Computed values

crystal  space group  theory  result
orthorhombic AuPdRhTi  Pmmm, orthorhombic  DFT-r2SCAN  Vzz(Au) -9.21 ×10²¹ V/m²; Au quadrupolar asymmetry parameter ηQ 0.92
CaLa2Mg5  I4/mmm  DFT-r2SCAN  Vzz(Ca) 0.29 ×10²¹ V/m²; Ca quadrupolar asymmetry parameter ηQ 0.00; Ca quadrupolar coupling magnitude 0.290 MHz; highest ν_NQR(Ca) 0.062 MHz; Vzz(La) -9.12 ×10²¹ V/m²; La quadrupolar asymmetry parameter ηQ 0.00